{"compound": "amorphous phase of InGaZnO4 (270 K/ps quench)", "system": "Zn atom (neighbours O at 1.93, 1.94, 1.98 and 2.02 Å; nearest metal In at 2.93 Å; 3.76 Å from the defect) at an O vacancy (charge +2; the missing O was bonded to 2 In and 2 Zn; nearest metals Zn at 1.6 Å, Zn at 1.9 Å, In at 2.5 Å, In at 2.6 Å and Ga at 3.0 Å)", "method": "LAK ΔSCF on r2SCAN geometries", "remark": "not checked against measurements; a learned potential made the glass; includes a lasting rearrangement of the glass; without the cell's charged background, about 0.2 eV higher per unit of positive charge", "ΔEB(Zn 2p) with respect to the pristine-film Zn average [eV]": -0.37}